DFT results

free-standing Hf<sub>0.5</sub>Zr<sub>0.5</sub>O<sub>2</sub> slab (parent phase: tetragonal P42/nmc, orientation: (110), cation layers: 8), indices based on a 3.6 × 3.6 × 5.2 Å unit cell, alternating Hf/Zr layers, 2 substitution(s) of 2 F for one O per 26 Å² on each side; r2SCAN+rVV10 (remark: not checked against measurements; it may have no barrier to the lower form; only metastable); mean bond length of F bound to 2 cations (at the face with the higher vacuum level): 2.11 Å; mean Bader charge of F bound to 2 cations (at the face with the higher vacuum level): -0.74 e; mean bond length of O bound to 3 cations (at the face with the higher vacuum level): 2.10 Å; mean Bader charge of O bound to 3 cations (at the face with the higher vacuum level): -1.32 e
GaAs (gallium arsenide), Pb-on-Ga substitution (Pb<sub>Ga</sub>), 1E20 defects/cc, defect charge +1, free-carrier scattering off; r2SCAN + T-matrix and Boltzmann transport (remark: this method missed its lab check on dopants that give free carriers); mean phonon-defect scattering rate from the mass change alone (0.5 THz): 0.047 ns⁻¹; mean phonon-defect scattering rate from the mass change alone (1 THz): 1.3 ns⁻¹; mean phonon-defect scattering rate from the mass change alone (1.5 THz): 33 ns⁻¹; mean phonon-defect scattering rate from the mass change alone (2 THz): 62 ns⁻¹; mean phonon-defect scattering rate from the mass change alone (3 THz): 26 ns⁻¹; mean phonon-defect scattering rate from the mass change alone (4 THz): 10 ns⁻¹
O vacancy near the SiO<sub>2</sub>/Si<sub>0.5</sub>Ge<sub>0.5</sub>(001) interface, with Si<sub>0.5</sub>Ge<sub>0.5</sub> strained to Si, 2.7 Å from interface 1 in a-SiO<sub>2</sub>, coordinated by 2 Si; DFT-HSE06 (remark: one site in one model; one charge is only metastable; not converged with the cell's size; this method missed its lab check; includes rebonding); mass-weighted displacement ΔQ between the charge states (+2/0): 14.3 amu^½ Å
amorphous phase of In-Ga-Zn-O with 5:1:3 cation stoichiometry, O atom (bonded to 2 In and 2 Zn; 2.99 Å from the defect) at an O vacancy (charge +2; the missing O was bonded to 2 In and 2 Zn; nearest metals Zn at 2.3 Å, In at 2.6 Å, Zn at 2.8 Å, In at 2.8 Å and Ga at 3.1 Å); LAK on r2SCAN geometries (remark: such values missed their lab check; a learned potential made the glass; includes a lasting rearrangement of the glass; the sign means little, as η is near 1); quadrupole coupling C_Q of ¹⁷O: 1.90 MHz